r²SCAN run on ScAu2Zn2Ga2 (space group R-3m) finished: density of states at the Fermi level = 0.28 per eV per atom
r²SCAN run on cubic La2AuZn (space group Fm-3m, cubic) finished: density of states at the Fermi level = 0.71 per eV per atom
r²SCAN run on rhombohedral LaY3Al8 (space group R3m, rhombohedral) finished: density of states at the Fermi level = 0.67 per eV per atom
r²SCAN run on Na (space group Im-3m) finished: density of states at the Fermi level = 0.45 per eV per atom
r²SCAN run on tetragonal Y2NiZnC (space group P4/mmm, tetragonal) finished: density of states at the Fermi level = 0.75 per eV per atom
r²SCAN run on orthorhombic Pd3BiP (space group Pnma, orthorhombic) finished: density of states at the Fermi level = 0.45 per eV per atom
r²SCAN run on cubic Hf6TaSn (space group Pm-3, cubic) finished: density of states at the Fermi level = 1.18 per eV per atom
r²SCAN run on orthorhombic Mg6Zn2Ga (space group Immm, orthorhombic) finished: density of states at the Fermi level = 0.33 per eV per atom
r²SCAN run on tetragonal Pd5PtAg4 (space group P4/mmm, tetragonal) finished: density of states at the Fermi level = 0.57 per eV per atom
r²SCAN run on orthorhombic FeAl (space group Cmmm, orthorhombic) finished: density of states at the Fermi level = 0.32 per eV per atom
r²SCAN run on orthorhombic HfCu5Au6 (space group Immm, orthorhombic) finished: density of states at the Fermi level = 0.29 per eV per atom
r²SCAN run on tetragonal Pt6AlSn (space group P4/mmm, tetragonal) finished: density of states at the Fermi level = 0.48 per eV per atom
r²SCAN run on LaSc2Ru (space group P4/mmm) finished: density of states at the Fermi level = 0.81 per eV per atom
r²SCAN run on YbRhSn (space group P-62m) finished: density of states at the Fermi level = 0.97 per eV per atom
r²SCAN run on Y2Ir5SnSi2 (space group P4/mbm) finished: density of states at the Fermi level = 0.28 per eV per atom
r2SCAN+rVV10 run on BaAg3Sb2 (space group P-3m1) finished: density of states at the Fermi level = 0.51 per eV per atom
r²SCAN run on monoclinic NiRhPd (space group Cm, monoclinic) finished: density of states at the Fermi level = 1.04 per eV per atom
r²SCAN run on orthorhombic ScNbNi6 (space group Pmm2, orthorhombic) finished: density of states at the Fermi level = 0.47 per eV per atom
r²SCAN run on ZrRuAs (space group P-62m) finished: density of states at the Fermi level = 0.79 per eV per atom
r²SCAN run on 5H-CaAlSi finished: density of states at the Fermi level = 0.36 per eV per atom
r²SCAN run on La4O2Se3 (space group C2/m) finished: density of states at the Fermi level = 0.36 per eV per atom
r²SCAN run on orthorhombic CaIrGe (space group Pnma, orthorhombic) finished: density of states at the Fermi level = 0.47 per eV per atom
r²SCAN run on LiFeP (space group P4/nmm) finished: density of states at the Fermi level = 0.11 per eV per atom
r²SCAN run on tetragonal RhPd2Pt9 (space group P4/mmm, tetragonal) finished: density of states at the Fermi level = 1.52 per eV per atom